Computed values

ωB97X-D3(BJ) run on gaseous SiHBr3⁺, doublet, cation of: tribromosilane finished: largest Br-Si-H angle = 118 degrees